DFT results

According to r²SCAN, Cu4P10Sn [R3m] has an energy of formation of -0.18 eV/atom.